When zinc-blende ZnTe (under biaxial strain of +2% in the (001) plane) is calculated with PBEsol, the wavenumber of the lowest-lying optical phonon at the Brillouin zone centre (negative if imaginary) is 179.5 1/cm.
We ran PET-OMat-S (machine-learned potential) on GaAl5Y2N8 [P4/mmm] (constrained to the Y2Sc5GaN8 lattice) and found that its wavenumber of the lowest-lying optical phonon at the Brillouin zone centre (negative if imaginary) is -262.2 1/cm.
When C [Fd-3m] (-1.5% biaxial strain in the (001) plane) is calculated with PBE+D4, the wavenumber of the lowest-lying optical phonon at the Brillouin zone centre (negative if imaginary) is 1332 1/cm, the ε∞ (isotropic average) is 5.796, the n_avg (long-wavelength limit, mean over directions) is 2.408 and the optical anisotropy Δn (ne − no) is 0.043. Measurements on unstrained C (diamond, Fd-3m) find an electronic permittivity of 5.5 (300 K) and a refractive index of 2.418 (at 589 nm, 298 K). Measurements on unstrained C (graphite, P63/mmc) find a size of the birefringence of 0.5 (single crystal).
When Rb2FCl [P4/mmm] is calculated with PET-MAD-S 1.6 (machine-learned potential), the wavenumber of the lowest-lying optical phonon at the Brillouin zone centre (negative if imaginary) is -53.83 1/cm.
We ran CHGNet 0.3.0 (machine-learned potential) on a sheet of GeSSe (-1.2% uniaxial strain in its plane, at right angles to a shortest lattice vector) and found that its wavenumber of the lowest-lying optical phonon at the Brillouin zone centre (negative if imaginary) is 94.27 1/cm.
We ran rev-vdW-DF2 on a 2D slab of AlN (ε_biax = -1.6% in plane) and found that its wavenumber of the lowest-lying optical phonon at the Brillouin zone centre (negative if imaginary) is 406.1 1/cm.
When ordered W0.5Mo0.5O3 [P4/mmm] (6 GPa) is calculated with PBE, the wavenumber of the lowest-lying optical phonon at the Brillouin zone centre (negative if imaginary) is -389.2 1/cm.
When ZnSnO2 [P3m1] is calculated with MACE-MPA-0 (machine-learned potential) (remark: doubtful: it relaxed to a cell whose proportions differ from the given one's by over 8%), the wavenumber of the lowest-lying optical phonon at the Brillouin zone centre (negative if imaginary) is 49.35 1/cm.